{"formula": "tetragonal Ru5Rh4", "sg": "I4/mmm, no. 139", "xc": "DFT (PBEsol)", "formation energy per atom [eV per atom]": 0.03}
{"formula": "tetragonal MnNi4Zn3", "sg": "I4/mmm, no. 139", "case": "(101)-oriented surface", "xc": "r2SCAN meta-GGA", "remark": "on the MnNi2Zn side of (101), S next to Mn and Ni, H to Mn, Ni and Zn", "r2SCAN energy of H2S fragments coadsorbed on neighboring sites [eV]": -1.28}
{"formula": "MgBeSn2P4", "sg": "I-4, No. 82", "case": "beryllium-site silver", "xc": "r2SCAN, against HSE06's band edges", "defect donor level below the conduction band edge [eV]": 1.79, "acceptor charge transition level referenced to the VBM [eV]": 0.59, "deepest defect energy level (above the VBM or below the CBM, whichever is closer) [eV]": 0.59, "defect luminescence band maximum [eV]": 1.16, "classical capture barrier height in the configuration coordinate diagram [eV]": 2.88}
{"formula": "rock-salt barium oxide", "case": "V_O[0] center, O-rich growth conditions", "xc": "r2SCAN+rVV10", "defect formation enthalpy ΔHf [eV]": 5.88}
{"formula": "monoclinic Cu3AsSe2S2", "sg": "C2, no. 5", "case": "(101)-oriented surface", "xc": "BEEF-vdW, on RPBE's structures", "ΔE_OH* (BEEF-vdW) [eV]": 0.50, "ΔE_OOH* (BEEF-vdW) [eV]": 3.79, "E_ads(OH) − E_ads(OOH) (BEEF-vdW) [eV]": -3.29}
{"formula": "orthorhombic Mg2ZrIn3", "sg": "Cmmm, no. 65", "case": "(131)-oriented surface", "xc": "BEEF-vdW, on RPBE's structures", "ΔE_ads of Cl* (DFT, BEEF-vdW) [eV]": -1.96}
{"formula": "cubic HfNi4Au", "sg": "F-43m, no. 216", "case": "(311)-oriented surface, non-spin-polarized", "xc": "DFT (PBEsol)", "surface energy σ [J m⁻²]": 2.51}
{"formula": "cubic Zr6Ta6Be", "sg": "Fd-3m, no. 227", "case": "non-spin-polarized", "xc": "r2SCAN meta-GGA", "average volume per atom [Å³/atom]": 20.3}
{"formula": "orthorhombic Nd3NS3", "sg": "Pnma, no. 62", "xc": "HSE06 hybrid DFT", "average volume per atom [Å³/atom]": 23.2}
{"formula": "hexagonal Mn3Fe2Ge3", "sg": "P6_3/mcm, no. 193", "xc": "r2SCAN meta-GGA", "average volume per atom [Å³/atom]": 13.7}
{"formula": "Rb8Li8Mg7RuO16", "sg": "Cm", "xc": "r2SCAN meta-GGA", "average volume per atom [Å³/atom]": 14.2}
{"formula": "ZrCoSi3", "sg": "Cmmm", "xc": "r2SCAN meta-GGA", "elongation ratio of the Wulff shape": 1.19, "flatness of the Wulff polyhedron": 1.03, "fraction of the Wulff shape covered by the predominant {hkl} family [%]": 52, "Wulff-shape surface energy Σγ_hkl A_hkl/ΣA_hkl [J m⁻²]": 1.852, "E_f of a 5 nm nanoparticle [eV per atom]": -0.394, "Wadell sphericity of the Wulff polyhedron": 0.93}